First-principles data

With r²SCAN, we obtain for Cs2NaGaH6 (cesium sodium gallium hydride) (space group Fm-3m, cubic) a low-frequency dielectric constant of 10.6.

Calculations on ordered Mg0.25Hg0.25Zn0.5Se (space group I-42m, tetragonal) with HSE06 yield a cell volume per atom of 25.4 Å³ per atom.